Calculated properties

Tl2CuNiF6 (space group P4/mmm) was studied in r2SCAN+U, where its field gradient Vzz (Ni) equals 0.59 ×10²¹ V/m², its field gradient's asymmetry (Ni) equals 0.03, its quadrupole coupling size (Ni) equals 2.29 MHz and its highest NQR line (Ni) equals 1.15 MHz.
Within r2SCAN+rVV10, RbSmTe2 (space group R-3m) is found to have a field gradient Vzz (Rb) of -3.11 ×10²¹ V/m², a field gradient's asymmetry (Rb) of 0.00, a quadrupole coupling size (Rb) of 10.0 MHz, a highest NQR line (Rb) of 5.01 MHz, a field gradient Vzz (Te) of -0.20 ×10²¹ V/m² and a field gradient's asymmetry (Te) of 0.00.
Within DFT (r2SCAN), Y2Pt4Ga5 (space group Fmmm) is found to have a field gradient Vzz (Y) of 13.2 ×10²¹ V/m² and a field gradient's asymmetry (Y) of 0.25.
Within DFT (r2SCAN), BeSiO3 (space group Ibam) is found to have a field gradient Vzz (Si) of 1.84 ×10²¹ V/m² and a field gradient's asymmetry (Si) of 0.04.
BaAg2Ga6 (space group Immm) was studied in DFT (r2SCAN), where its field gradient Vzz (Ba) equals -5.55 ×10²¹ V/m², its field gradient's asymmetry (Ba) equals 0.46, its quadrupole coupling size (Ba) equals 31.7 MHz, its highest NQR line (Ba) equals 16.4 MHz, its field gradient Vzz (Ag) equals -4.82 ×10²¹ V/m² and its field gradient's asymmetry (Ag) equals 0.55.
Within DFT (r2SCAN), CePt3B (space group P4mm) is found to have a field gradient Vzz (B) of -0.60 ×10²¹ V/m², a field gradient's asymmetry (B) of 0.00, a quadrupole coupling size (B) of 0.588 MHz and a highest NQR line (B) of 0.294 MHz.
Within DFT (r2SCAN), La2Rh4Ge3As (space group P-4m2) is found to have a field gradient Vzz (La) of -2.49 ×10²¹ V/m², a field gradient's asymmetry (La) of 0.49, a quadrupole coupling size (La) of 12.4 MHz, a highest NQR line (La) of 2.59 MHz, a field gradient Vzz (As) of -9.06 ×10²¹ V/m² and a field gradient's asymmetry (As) of 0.00.
Within r2SCAN+rVV10, Tl2HfSb2O6 (space group C2/m) is found to have a field gradient Vzz (Tl) of -10.9 ×10²¹ V/m², a field gradient's asymmetry (Tl) of 0.31, a field gradient Vzz (Hf) of 14.1 ×10²¹ V/m², a field gradient's asymmetry (Hf) of 0.03, a quadrupole coupling size (Hf) of 1146 MHz and a highest NQR line (Hf) of 246 MHz.